Calculated properties

| Formula | Symmetry | Case | Functional | Remark | (-1/-2) CTL above the VBM [eV] | (-1/-2) CTL below the CBM [eV] |
|---|---|---|---|---|---|---|
| AgInW$_2$O$_8$ | P2/c | Ag antisite on the In site (AgIn) | r2SCAN with HSE06 band edges | further charges may be stable | 1.25 | 2.27 |